According to r2SCAN meta-GGA, O interstitial defect in a low-density amorphous InGaZnO4 network (5.24 g cm⁻³) (site with a peroxo group for q = 0, binding Ga (1.93 Å) and In (2.28 Å) through one O, Zn (1.96 Å) and In (2.22 Å) through the other) (remark: a learned potential made the glass; not checked against measurements, and a related check on crystals missed; a single hole may be bound too weakly; one site in one model; a lower form of another sort isn't counted) has an acceptor level (0/-1) below Ec of 0.50 eV, a double acceptor level (-1/-2) below Ec of 0.89 eV, an acceptor level (0/-1) above Ev of 0.77 eV and a double acceptor level (-1/-2) above Ev of 0.38 eV.